Q: What does SG4 give for a thin (100)-oriented layer of Zr₂PtSi₂Ge (about 8 Å thick (on the ordered crystal's own axes))?
A: The density of states within about 0.2 eV of the Fermi level is 0.555 states/eV per atom.

Task: estimate the r2SCAN result for MnCoGa (I4mm).
Answer: density of states within about 0.2 eV of the Fermi level 0.177 states/eV per atom, mean Fermi velocity 9.342 10⁵ m/s, spin polarisation near the Fermi level 91.15 %, shear modulus (Hill average) 71.24 GPa, Young's modulus (Hill average) 185.5 GPa and elastic constant C11 210.4 GPa